Computed values

B3LYP-D4/C-PCM gives the aqueous cleavage of the Ge-O bond of GeCl3-OGeH3 (a cluster model of GeO2) by water (3 further explicit waters, in pure water, associative path) (remark: this method missed its lab check; the vibrations don't confirm a saddle) a free energy difference at 25 °C between the two points that fix the ωB97M-V barrier (upper minus lower) of 43.4 kJ mol⁻¹.
B3LYP-D4/C-PCM gives the aqueous cleavage of the Si-O bond of Si(OPO(OH)2)(OSiH3)2-OSiH3 (a cluster model of SiO2) by HF with H3O⁺ (associative reaction path, 1 M etchant as a preformed complex, 3 added explicit waters) (remark: this method missed its lab check) a free energy difference at 25 °C between the two points that fix the ωB97M-V barrier (upper minus lower) of 41.8 kJ mol⁻¹.
B3LYP-D4/C-PCM predicts that Si–Si bond breaking by HF attack on SiH(SiH3)2-SiH3 in water (cluster model for Si) (3 additional explicit water molecules, 1 M etchant, direct pathway without adduct formation) (remark: this method missed its lab check) has a free energy difference at 25 °C between the two points that fix the ωB97M-V barrier (upper minus lower) of 138.3 kJ mol⁻¹.
B3LYP-D4/C-PCM gives the aqueous cleavage of the Si-Si bond of Si(AsH2)(SiH3)(OH)-SiH3 (a cluster model of silicon with arsenic) by HF (extra explicit waters: 3, etchant: 1 M, mechanism: associative) (remark: this method missed its lab check) a free energy difference at 25 °C between the two points that fix the ωB97M-V barrier (upper minus lower) of 111.0 kJ mol⁻¹.